First-principles data

ordered Cd0.5Hg0.5S0.625Te0.375 (Pm), zinc-on-cadmium substitution (site 1 of 4), 1-in-8 replacement by B3PW91 → theoretical gap between filled and empty levels 0.000 eV
ordered Ta1.5Nb0.5IrAl3 (P3m1) by BEEF-vdW → volume 15.6 Å³/atom
CuPt5Mg4 (P4/mmm) by MACE-MPA-0 (machine-learned potential) (remark: without LO-TO splitting) → top optical phonon 290 cm-1
Ni3ZnC (Pm-3m), Li substituting for Zn, 1 in 8 by DFT (r2SCAN) → substitution energy -0.36 eV